crystal; system; functional; remark; initial-state chemical shift of the In 1s binding energy from its mean in the defect-free film [eV]; initial-state In 1s core-level shift (CLS) from the same atom's binding energy in the pristine structure [eV]
a-InGaZnO4 (low density, 5.53 g/cc); "In atom (bonded to 4 O; to 5 O without the defect; 2.49 Å from the defect) at an O vacancy (charge 0; the missing O was bonded to 4 In; nearest metals In at 2.0 Å, In at 2.1 Å, In at 2.5 Å, In at 2.5 Å and Ga at 3.5 Å)"; DFT-r2SCAN; "not checked against measurements; a learned potential made the glass; with the core hole its sign may differ"; 0.41; 0.48